Simulation summary

- 4H-silicon carbide (No. 186), complex of a substitutional Be impurity at the Si site and a substitutional Sc impurity at the Si site, 4H polytype, charge -2, spin 1/2, on the hexagonal site of Si and the quasi-cubic site of Si, about Cs symmetry, nucleus: Sc with 5 C at 2.10 to 2.79 Å, part of the defect, 2.11 Å from the atom with the most spin: r2SCAN on HSE06 geometries (remark: not checked against measurements) scandium-45 quadrupole coupling constant (QCC) 11.1 MHz
- wurtzite gallium(III) nitride, complex of a substitutional Sc impurity at the Ga site and a missing N atom, charge +2, spin 1/2, about Cs symmetry, nucleus: Sc with 3 N at 2.02 to 2.05 Å, part of the defect and with the most spin: PBEsol on HSE06 geometries (remark: not checked against measurements) scandium-45 quadrupole coupling constant (QCC) -34.1 MHz
- HfO2 (Pca21), Sc on Hf's site next to Ta on Hf's site, charge -1, spin 1/2, about C1 symmetry, nucleus: Sc with 7 O at 2.12 to 2.34 Å, part of the defect, 3.67 Å from the atom with the most spin: PBEsol on HSE06 geometries (remark: not checked against measurements; the electron may be partly the host's own) scandium-45 quadrupole coupling constant (QCC) 10.8 MHz
- HfZrO4 (Pc), Ga on Hf's site next to Sc on Hf's site, polar orthorhombic phase, Hf and Zr in alternate (001) planes, charge -1, spin 1/2, about C1 symmetry, nucleus: Sc with 7 O at 2.05 to 2.41 Å, part of the defect, 2.41 Å from the atom with the most spin: r2SCAN on HSE06 geometries (remark: not checked against measurements; this charge is never the stable one; the sign means little, as η is near 1) scandium-45 quadrupole coupling constant (QCC) 15.4 MHz